Simulation summary

Task: estimate the r2SCAN+rVV10 result for the reaction SiH3* + H* → SiH4(g) (recombinative desorption) at two neighbouring top atoms (Ga-SiH3 and Ga-H) on H-precovered GaN(0001), reaction site excepted (θ(H) = 3/4, in-plane cell area 1.05 nm²) (remark: the surface rearranged as it relaxed).
Answer: zero-point vibrational energy (ZPVE) correction to the reaction energy for forming the separated products -0.05 eV

Task: estimate the r2SCAN+rVV10 result for the reaction O-H* + AlMe3 → O-AlMe2* + CH4 (first ligand exchange) on hydroxylated hexagonal La2O3(0001) (10.0 OH nm⁻²) (periodic surface cell, 1.20 nm²) (remark: other bonds change too).
Answer: zero-point vibrational contribution to the energy of reaction, from isolated reactants to isolated products 0.05 eV

Task: estimate the r2SCAN+rVV10 result for the etch step *AuF + *F → AuF2(g) (the Au is an adatom, and takes F from the terrace) on Au(111) with 3.4×10¹⁴ F/cm² on its terrace (1.16 nm^2 surface supercell) (remark: the open-shell product is less sure).
Answer: zero-point energy correction to the reaction energy, products separated 0.01 eV

Task: estimate the r2SCAN+rVV10 result for the reaction Y-O + HCl → Y-Cl + H-O of one molecule with one Y-O bond in Y2O3 (amorphous) (d(Y–O) = 2.27 Å, bond selected for a low-lying product, attacked Y 7-fold coordinated by O, leaving O 4-fold coordinated by Y, angles 93°, 123°, 133° to the bond) (remark: a learned potential made the glass; other bonds change too; the molecule falls apart with no barrier; the attacked bond doesn't fully break; includes a lasting rearrangement of the glass; includes a settling of the glass itself).
Answer: ZPE-corrected minus uncorrected reaction energy (both measured from the free gas and the empty glass) 0.17 eV